Computed values

vitreous WO3, reaction W-O + HCl → W-Cl + H-O of one molecule with one W-O bond, for the bond with the lowest-energy transition state found / rev-vdW-DF2 on r2SCAN+rVV10 geometries (remark: barely checked against measurements; a learned potential made the glass; its cells are open ones, with large voids; probably about 0.2 eV too low, to judge by coupled cluster on molecules; the search is unsure in glasses with a metal; the molecule may have easier ways to react; the attacked bond doesn't fully break) / activation barrier (from the molecule's lowest state beside the bond): 0.22 eV
HfO2 (Pca21), nearest-neighbor Ti_Hf–Sr_Hf pair, most stable geometry for each charge state / r2SCAN (remark: the pair may not be bound; the supercell may bias an open shell's anisotropy; not checked against measurements) / slope of the formation energy with tensile biaxial strain in the (001) plane (charge -3, Fermi level at the valence band top): -247 meV/% / slope of the formation energy with tensile strain under uniaxial stress along [100] (charge -3, Fermi level at the valence band top): -28 meV/%